{"compound": "HgI4Na2", "space_group": "Fd-3m, No. 227", "method": "r²SCAN+rVV10", "average net Bader charge per Na atom [e]": 0.86, "average net Bader charge per Hg atom [e]": 0.51, "average net Bader charge per I atom [e]": -0.56}
{"compound": "Al20CeV2", "space_group": "Fd-3m, No. 227", "method": "DFT-r2SCAN", "Ce 5d projected DOS at the Fermi level (states/eV per Ce atom)": 0.40, "Ce 4f projected DOS at the Fermi level (states/eV per Ce atom)": 1.87, "V 3d projected DOS at the Fermi level (states/eV per V atom)": 0.76, "Al 3p projected DOS at the Fermi level (states/eV per Al atom)": 0.17}
{"compound": "AgBr5SbTl", "space_group": "C2/c, No. 15", "method": "r²SCAN+rVV10", "EFG V_zz (Tl) [×10²¹ V/m²]": 9.65, "EFG asymmetry (Tl)": 1, "EFG V_zz (Ag) [×10²¹ V/m²]": -4.81, "EFG asymmetry (Ag)": 0.53, "EFG V_zz (Sb) [×10²¹ V/m²]": 5.82, "EFG asymmetry (Sb)": 0.93}
{"compound": "IInPo", "space_group": "P2_1/c, No. 14", "method": "r²SCAN+rVV10", "computed band gap E_g [eV]": 1.56}
{"compound": "Te4Zr3", "space_group": "C2/m, No. 12", "method": "r²SCAN+rVV10", "σ_abs/V for a small spherical nanoparticle in water at λ = 400–700 nm [μm²/μm³]": 12, "σ_abs/V for a small spherical nanoparticle in water at λ = 700–1350 nm [μm²/μm³]": 10}
{"compound": "MgRh2Y", "space_group": "P4/mmm, No. 123", "method": "DFT-r2SCAN", "R(450 nm) [%]": 47, "R(550 nm) [%]": 55, "R(633 nm) [%]": 57, "R(650 nm) [%]": 57}
{"compound": "CaGa2SnO6", "space_group": "R3", "method": "DFT-r2SCAN", "elastic stiffness C11 [GPa]": 308, "elastic stiffness C12 [GPa]": 156, "elastic stiffness C13 [GPa]": 88.1, "elastic stiffness C33 [GPa]": 237, "elastic stiffness C44 [GPa]": 62.9, "elastic stiffness C14 [GPa]": 15.9}
{"compound": "Br5Na4Tl", "space_group": "Immm, No. 71", "method": "r²SCAN+rVV10 shifted to the HSE06 gap", "E_onset (direct absorption, α = 1/μm) [eV]": 4.03, "computed onset–gap separation (E_onset − E_gap) [eV]": 0.29, "E_onset (direct absorption, α = 10/μm) [eV]": 4.34, "direct-transition absorption coefficient α(589 nm) [per μm]": 0.00, "η_max of an ideal 0.5 μm thick solar cell (direct transitions only) [%]": 0.1}